* gas-phase dissociative ionization e⁻ + c-C4H6F2 → C4H5F2 (SMILES FC1(F)[CH]CC1) + H⁺ + 2 e⁻, parent molecule: 1,1-difluorocyclobutane: CCSD(T)//ωB97X-D3(BJ) thermodynamic threshold energy at 0 K 17.92 eV
* the gas-phase dissociative electron attachment e⁻ + ZrCl2(OtBu) → ZrCl2 + OtBu⁻: PBE0-D3(BJ)//ωB97X-D3(BJ) (remark: not checked against measurements) thermodynamic threshold energy at 0 K 3.59 eV
* gas-phase ion-pair formation e⁻ + P(tBu)Cl2 → P(tBu)Cl⁺ + Cl⁻ + e⁻: PBE0-D3(BJ)//ωB97X-D3(BJ) (remark: not checked against measurements) thermodynamic threshold energy at 0 K 7.69 eV
* gas-phase EI fragmentation pathway WF5(NH2) + e⁻ → WF4(NH2) + F⁺ + 2e⁻: PBE0-D3(BJ)//ωB97X-D3(BJ) (remark: not checked against measurements) thermodynamic threshold energy at 0 K 21.73 eV
* gas-phase EI fragmentation pathway CuCl(C2H4) + e⁻ → Cu(C2H4) + Cl⁺ + 2e⁻: r²SCAN-D4//ωB97X-D3(BJ) (remark: not checked against measurements) thermodynamic threshold energy at 0 K 18.38 eV
* gas-phase dissociative electron attachment e⁻ + BMeI2 → BI2⁻ + CH3: CCSD(T)//ωB97X-D3(BJ) (remark: not checked against measurements) thermodynamic threshold energy at 0 K 2.34 eV
* gas-phase EI fragmentation pathway MoH2Cl4 + e⁻ → MoHCl4 + H⁺ + 2e⁻: r²SCAN-D4//ωB97X-D3(BJ) (remark: not checked against measurements; the neutral has a lower form) thermodynamic threshold energy at 0 K 15.14 eV
* gas-phase ion-pair formation e⁻ + BEt2 → BEt⁺ (rearranged) + C2H5⁻ + e⁻: CCSD(T)//ωB97X-D3(BJ) (remark: not checked against measurements) thermodynamic threshold energy at 0 K 11.82 eV
* process e⁻ + CF3CF2CHF2 → CHF2CF2⁻ + CF3 (DEA, gas phase), parent molecule: 1,1,1,2,2,3,3-heptafluoropropane: ωB97M-V//ωB97X-D3(BJ) (remark: not checked against measurements) thermodynamic threshold energy at 0 K 2.39 eV
* the gas-phase dissociative ionization e⁻ + Ir(O2CH)3 → Ir(O2CH)2⁺ + O2CH + 2 e⁻: B2GP-PLYP-D3(BJ)//ωB97X-D3(BJ) (remark: not checked against measurements) thermodynamic threshold energy at 0 K 12.25 eV
* gas-phase dissociative ionization e⁻ + Al(iBu)3 → Al(iBu)2⁺ + iBu + 2 e⁻: B2GP-PLYP-D3(BJ)//ωB97X-D3(BJ) (remark: not checked against measurements) thermodynamic threshold energy at 0 K 8.94 eV
* the gas-phase dissociative electron attachment e⁻ + W(PF3) → W + PF3⁻: CCSD(T)//ωB97X-D3(BJ) (remark: not checked against measurements; includes a large, rough spin-orbit shift; a ground state's spin is unsure) thermodynamic threshold energy at 0 K 1.31 eV
* the gas-phase dissociative electron attachment e⁻ + SiF2BrI → SiFBrI⁻ + F: ωB97M-V//ωB97X-D3(BJ) (remark: not checked against measurements) thermodynamic threshold energy at 0 K 3.39 eV
* the gas-phase dissociative ionization e⁻ + GeCl2(OMe) → GeCl(OMe) + Cl⁺ + 2 e⁻: ωB97M-V//ωB97X-D3(BJ) (remark: not checked against measurements) thermodynamic threshold energy at 0 K 14.77 eV
* gas-phase ion-pair formation e⁻ + Hf(MeCp)2 → Hf(MeCp)⁺ + MeCp⁻ + e⁻: B2GP-PLYP-D3(BJ)//ωB97X-D3(BJ) (remark: not checked against measurements; a ground state's spin is unsure) thermodynamic threshold energy at 0 K 8.90 eV
* the gas-phase dissociative electron attachment e⁻ + Mo(EtCp) → Mo⁻ + EtCp: PBE0-D3(BJ)//ωB97X-D3(BJ) (remark: not checked against measurements) thermodynamic threshold energy at 0 K 1.76 eV
* dissociative (e,2e) ionization of gas-phase TaCl(OH) to OH⁺ and neutral TaCl: CCSD(T)//ωB97X-D3(BJ) (remark: not checked against measurements; includes a large, rough spin-orbit shift; a ground state's spin is unsure) thermodynamic threshold energy at 0 K 18.48 eV
* gas-phase dissociative electron attachment e⁻ + InMe3(OH2) → InMe3⁻ + H2O: B2GP-PLYP-D3(BJ)//ωB97X-D3(BJ) (remark: not checked against measurements) thermodynamic threshold energy at 0 K 0.18 eV
* gas-phase EI fragmentation pathway AlCl2(SH) + e⁻ → AlCl(SH) + Cl⁺ + 2e⁻: PBE0-D3(BJ)//ωB97X-D3(BJ) (remark: not checked against measurements) thermodynamic threshold energy at 0 K 17.81 eV
* gas-phase dissociative electron attachment e⁻ + SiEt2 → SiEt⁻ + C2H5: r²SCAN-D4//ωB97X-D3(BJ) (remark: not checked against measurements) thermodynamic threshold energy at 0 K 1.63 eV
* gas-phase dissociative electron attachment e⁻ + CF2=CFCH=CH2 → C2F3⁻ + C2H3, parent molecule: 1,1,2-trifluoro-1,3-butadiene: CCSD(T)//ωB97X-D3(BJ) (remark: not checked against measurements) thermodynamic threshold energy at 0 K 2.94 eV
* gas-phase dissociative ionization e⁻ + SiMe(OH)2 → Si(OH)2⁺ + CH3 + 2 e⁻: B2GP-PLYP-D3(BJ)//ωB97X-D3(BJ) (remark: not checked against measurements) thermodynamic threshold energy at 0 K 10.69 eV
* gas-phase EI fragmentation pathway ZnHI + e⁻ → ZnI + H⁺ + 2e⁻: r²SCAN-D4//ωB97X-D3(BJ) (remark: not checked against measurements) thermodynamic threshold energy at 0 K 16.79 eV
* the gas-phase dissociative electron attachment e⁻ + PbO2 → PbO⁻ + O: ωB97M-V//ωB97X-D3(BJ) (remark: not checked against measurements) thermodynamic threshold energy at 0 K 0.77 eV
* O⁻ production by DEA to gas-phase VO2(OH) with VO(OH) as the neutral fragment: CCSD(T)//ωB97X-D3(BJ) (remark: not checked against measurements; some of this molecule's thresholds have a large triples correction) thermodynamic threshold energy at 0 K 4.67 eV
* gas-phase dissociative electron attachment e⁻ + HfEtCl3 → HfEtCl2 + Cl⁻: PBE0-D3(BJ)//ωB97X-D3(BJ) (remark: not checked against measurements) thermodynamic threshold energy at 0 K 1.87 eV
* gas-phase EI fragmentation pathway BiF4 + e⁻ → BiF3 + F⁺ + 2e⁻: CCSD(T)//ωB97X-D3(BJ) (remark: not checked against measurements) thermodynamic threshold energy at 0 K 18.18 eV
* gas-phase dissociative ionization e⁻ + TMDSO → CH3SiH(O)CH3 + SiHMe2⁺ + 2 e⁻, parent molecule: 1,1,3,3-tetramethyldisiloxane: CCSD(T)//ωB97X-D3(BJ) (remark: not checked against measurements) thermodynamic threshold energy at 0 K 12.60 eV
* the gas-phase ion-pair formation e⁻ + RuCp → Ru⁺ + Cp⁻ + e⁻: PBE0-D3(BJ)//ωB97X-D3(BJ) (remark: not checked against measurements; an atom's spin-orbit lowering may be too small) thermodynamic threshold energy at 0 K 8.66 eV
* gas-phase dissociative electron attachment e⁻ + SnMe2(SiH3) → SnMe2 + SiH3⁻: PBE0-D3(BJ)//ωB97X-D3(BJ) (remark: not checked against measurements) thermodynamic threshold energy at 0 K 0.38 eV
* Rh⁻ formation from gaseous Rh(NO) by electron attachment with loss of neutral NO: B2GP-PLYP-D3(BJ)//ωB97X-D3(BJ) (remark: not checked against measurements; an atom's spin-orbit lowering may be too small) thermodynamic threshold energy at 0 K 2.32 eV
* the gas-phase dissociative electron attachment e⁻ + GaHCl2 → GaHCl⁻ + Cl: B2GP-PLYP-D3(BJ)//ωB97X-D3(BJ) (remark: not checked against measurements) thermodynamic threshold energy at 0 K 2.42 eV